First-principles data

MnCo2Ge (Fm-3m, no. 225), on the lattice of MnCo2Si
functional: PW91
net magnetic moment μ: 1.25 μ_B/atom
experiment: unstrained MnCo2Ge (Fm-3m): saturation moment per atom 1.27 μB (low temperature compared to Tc, SQUID magnetometry)